DFT results

Cu3Au-type HfRh3, external pressure of 5 GPa
functional: GGA-PBEsol
lattice constant a: 3.864 Å
density: 14.03 g/cm³
mean distance to the nearest neighbour: 2.732 Å
shortest distance from Rh to its first shell of neighbours: 2.732 Å
longest distance from Rh to its first shell of neighbours: 2.732 Å
change in volume: -1.907 %
experimental value: HfRh3 (Cu3Au type, Pm-3m) at ambient pressure: a = 3.916 Å

face-centered cubic cobalt metal, +0.5% [111] uniaxial strain
functional: GGA-PBE
magnetic moment: 1.67 μB per atom
experimental value: unstrained Co (fcc, Fm-3m): saturation moment per atom = 1.7 μB (bulk phase value)